First-principles data

rev-vdW-DF2//r2SCAN+rVV10 gives the reaction Cl* + SiHCl3 → H* + SiCl4 on chlorine-passivated Si$_{0.5}$Ge$_{0.5}$(100)-(2×1) surface with a single Cl on every dimer atom (slab cell with a surface area of 1.22 nm²) (remark: r2SCAN+rVV10 missed its lab check on barriers; one random arrangement of the alloy) an activation energy E$_a$ referenced to the adsorbed state of 1.66 eV and an E$_{TS}$ relative to the separated reactants of 1.41 eV. HSE06-D3(BJ)//r2SCAN+rVV10 predicts that the reaction O-H* + HfCl4 → O-HfCl3* + HCl (first ligand exchange) on dried amorphous SiO2, with strained, exposed Si and 1.4 free OH per nm² (1.45 nm² cell) (remark: r2SCAN+rVV10 missed its lab check on barriers; a higher saddle may lie on the way; a lower path may exist; one patch of a glass that a learned potential made) has an E$_a$ (relative to the adsorbed state) of 0.94 eV, an E$_{TS}$ relative to separated reactants of -0.41 eV, a reverse barrier from the adsorbed products of 0.52 eV and an overall barrier height, largest energy difference between any state and a later, higher one, counting desorption of 0.94 eV. RPBE//r2SCAN+rVV10 predicts that the etch step (*Si)3Si(OH) + H2O(g) → (*Si)2Si(OH)2 + *SiH (H2O breaking the Si-Si back bond) on Si(111), with one H on each top Si atom (1.15 nm² cell) (remark: r2SCAN+rVV10 missed its lab check on barriers) has a forward barrier from the adsorbed state of 2.21 eV, a TS energy relative to isolated reactants of 2.04 eV and a reverse barrier height of 1.59 eV. rev-vdW-DF2//r2SCAN+rVV10 gives the reaction N-H* + Si(nBu)(OH)3 → N-Si(nBu)(OH)2* + H2O (Si(nBu)(OH)3 = butyltrihydroxysilane) on a-Si$_3$N$_4$ with 4.3 NH$_2$/nm² and 4.3 NH/nm² (slab cell with a surface area of 1.16 nm²) (remark: r2SCAN+rVV10 missed its lab check on barriers; its edge-sharing tetrahedra may be unusually reactive; one patch of a glass that a learned potential made; the slab has a lower form) an activation energy E$_a$ referenced to the adsorbed state of 1.49 eV and an E$_{TS}$ relative to the separated reactants of 0.18 eV.